Simulation summary

Q: What does a collision-limit estimate on ωB97M(2)//PBE0-D3(BJ) give for the gas-phase reaction [In(OMe)3]2 → 2 In(OMe)3 (remark: not checked against measurements)?
A: The upper-limit estimate of log10(k_∞ / s⁻¹) at T = 200 °C is -5.8, the upper-limit estimate of log10(k_∞ / s⁻¹) at T = 300 °C is -1.5 and the upper-limit estimate of log10(k_∞ / s⁻¹) at T = 400 °C is 1.5.

Q: What does a collision-limit estimate on r²SCAN-D4//PBE0-D3(BJ) give for the gas-phase reaction TiF4(NHMe2) → TiF4 + HNMe2 (remark: not checked against measurements)?
A: The upper-limit estimate of log10(k_∞ / s⁻¹) at T = 200 °C is 7.9, the upper-limit estimate of log10(k_∞ / s⁻¹) at T = 300 °C is 9.7 and the upper-limit estimate of log10(k_∞ / s⁻¹) at T = 400 °C is 10.9.

Task: estimate the a collision-limit estimate on ωB97M(2)//PBE0-D3(BJ) result for the gas-phase reaction InMeF2 → InF2 + Me (remark: not checked against measurements).
Answer: upper-limit estimate of log10(k_∞ / s⁻¹) at T = 200 °C -11.7, upper-limit estimate of log10(k_∞ / s⁻¹) at T = 300 °C -6.4 and upper-limit estimate of log10(k_∞ / s⁻¹) at T = 400 °C -2.8

Q: What does a collision-limit estimate on PBE0-D3(BJ) give for the gas-phase reaction ScCp2(OtBu) → ScCp2 + OtBu (remark: not checked against measurements)?
A: The upper-limit estimate of log10(k_∞ / s⁻¹) at T = 200 °C is -27.0, the upper-limit estimate of log10(k_∞ / s⁻¹) at T = 300 °C is -18.8 and the upper-limit estimate of log10(k_∞ / s⁻¹) at T = 400 °C is -13.1.

Task: estimate the a collision-limit estimate on ωB97M(2)//PBE0-D3(BJ) result for the gas-phase reaction SnHI3 → SnHI2 + I (remark: not checked against measurements).
Answer: upper-limit estimate of log10(k_∞ / s⁻¹) at T = 200 °C -9.8, upper-limit estimate of log10(k_∞ / s⁻¹) at T = 300 °C -5.1 and upper-limit estimate of log10(k_∞ / s⁻¹) at T = 400 °C -1.7

Q: What does a collision-limit estimate on CCSD(T)//PBE0-D3(BJ) give for the gas-phase reaction YCp2(OiPr) → YCp2 + OiPr (remark: not checked against measurements; the program warned about an electronic state)?
A: The upper-limit estimate of log10(k_∞ / s⁻¹) at T = 200 °C is -35.5, the upper-limit estimate of log10(k_∞ / s⁻¹) at T = 300 °C is -25.9 and the upper-limit estimate of log10(k_∞ / s⁻¹) at T = 400 °C is -19.2.

Q: What does a collision-limit estimate on CCSD(T)//PBE0-D3(BJ) give for the gas-phase reaction SF → S + F (remark: not checked against measurements)?
A: The upper-limit estimate of log10(k_∞ / s⁻¹) at T = 200 °C is -22.1, the upper-limit estimate of log10(k_∞ / s⁻¹) at T = 300 °C is -15.6 and the upper-limit estimate of log10(k_∞ / s⁻¹) at T = 400 °C is -11.0.

Q: What does a collision-limit estimate on CCSD(T)//PBE0-D3(BJ) give for the gas-phase reaction BCpCl2 → BCpCl + Cl (remark: not checked against measurements)?
A: The upper-limit estimate of log10(k_∞ / s⁻¹) at T = 200 °C is -37.6, the upper-limit estimate of log10(k_∞ / s⁻¹) at T = 300 °C is -28.1 and the upper-limit estimate of log10(k_∞ / s⁻¹) at T = 400 °C is -21.4.

Task: estimate the a collision-limit estimate on CCSD(T)//PBE0-D3(BJ) result for the gas-phase reaction Ir(iPr-amd)(chd) → Ir(chd) + iPr-amd (chd: 1,3-cyclohexadiene, iPr-amd: N,N'-diisopropylacetamidinato) (remark: not checked against measurements).
Answer: upper-limit estimate of log10(k_∞ / s⁻¹) at T = 200 °C -33.8, upper-limit estimate of log10(k_∞ / s⁻¹) at T = 300 °C -24.2 and upper-limit estimate of log10(k_∞ / s⁻¹) at T = 400 °C -17.4

Task: estimate the a collision-limit estimate on ωB97M-V//PBE0-D3(BJ) result for the gas-phase reaction SeMe(SH) → SeMe + SH (remark: not checked against measurements).
Answer: upper-limit estimate of log10(k_∞ / s⁻¹) at T = 200 °C -9.0, upper-limit estimate of log10(k_∞ / s⁻¹) at T = 300 °C -4.5 and upper-limit estimate of log10(k_∞ / s⁻¹) at T = 400 °C -1.4

Q: What does a collision-limit estimate on CCSD(T)//PBE0-D3(BJ) give for the gas-phase reaction PtF5 → PtF4 + F (remark: not checked against measurements; spin-orbit coupling is treated only roughly; the program warned about an electronic state)?
A: The upper-limit estimate of log10(k_∞ / s⁻¹) at T = 200 °C is 0.0, the upper-limit estimate of log10(k_∞ / s⁻¹) at T = 300 °C is 2.9 and the upper-limit estimate of log10(k_∞ / s⁻¹) at T = 400 °C is 4.9.

Q: What does a collision-limit estimate on ωB97M(2)//PBE0-D3(BJ) give for the gas-phase reaction BiCl2(NH2) → BiCl2 + NH2 (remark: not checked against measurements)?
A: The upper-limit estimate of log10(k_∞ / s⁻¹) at T = 200 °C is -8.7, the upper-limit estimate of log10(k_∞ / s⁻¹) at T = 300 °C is -4.1 and the upper-limit estimate of log10(k_∞ / s⁻¹) at T = 400 °C is -0.9.

Task: estimate the a collision-limit estimate on CCSD(T)//PBE0-D3(BJ) result for the gas-phase reaction SiH3(NSi2H6) → SiH3 + NSi2H6 (NSi2H6: disilylamido) (remark: not checked against measurements).
Answer: upper-limit estimate of log10(k_∞ / s⁻¹) at T = 200 °C -31.3, upper-limit estimate of log10(k_∞ / s⁻¹) at T = 300 °C -22.5 and upper-limit estimate of log10(k_∞ / s⁻¹) at T = 400 °C -16.3

Q: What does a collision-limit estimate on ωB97M-V//PBE0-D3(BJ) give for the gas-phase reaction Mg(acac)2(thf) → Mg(acac)2 + THF (acac: acetylacetonato, thf: tetrahydrofuran) (remark: not checked against measurements)?
A: The upper-limit estimate of log10(k_∞ / s⁻¹) at T = 200 °C is 12.2.

Q: What does a collision-limit estimate on ωB97M(2)//PBE0-D3(BJ) give for the gas-phase reaction PdCl2 → PdCl + Cl (remark: not checked against measurements; spin-orbit coupling is treated only roughly)?
A: The upper-limit estimate of log10(k_∞ / s⁻¹) at T = 200 °C is -6.4, the upper-limit estimate of log10(k_∞ / s⁻¹) at T = 300 °C is -2.4 and the upper-limit estimate of log10(k_∞ / s⁻¹) at T = 400 °C is 0.4.

Q: What does a collision-limit estimate on ωB97M-V//PBE0-D3(BJ) give for the gas-phase reaction [La(NMe2)3]2 → 2 La(NMe2)3 (remark: not checked against measurements)?
A: The upper-limit estimate of log10(k_∞ / s⁻¹) at T = 200 °C is -3.2, the upper-limit estimate of log10(k_∞ / s⁻¹) at T = 300 °C is 0.8 and the upper-limit estimate of log10(k_∞ / s⁻¹) at T = 400 °C is 3.6.